Calculated properties

Task: estimate the r2SCAN result for Ba2Rh2Sn (space group C2/c).
Answer: compression modulus 58 GPa

Q: What does r2SCAN give for Ni3Zr3Sb4 (space group I-43d, no. 220)?
A: The compression modulus is 128 GPa.

Task: estimate the r2SCAN+rVV10 result for 1T-HfSe2 (space group P-3m1, no. 164).
Answer: compression modulus 35 GPa

Task: estimate the r2SCAN+rVV10 result for Al4Y4O11 (space group P1, no. 1).
Answer: compression modulus 190 GPa

Task: estimate the r2SCAN+rVV10 result for Sc3SbTe2 (space group P-3m1, no. 164).
Answer: compression modulus 69 GPa

Task: estimate the r2SCAN result for Ag2AsSe3 (space group Imm2, no. 44).
Answer: compression modulus 41 GPa

Task: estimate the r2SCAN result for Y6Ni2Pt (space group Immm).
Answer: compression modulus 67 GPa

Q: What does r2SCAN give for Ta2Pd (space group Fmmm)?
A: The compression modulus is 213 GPa.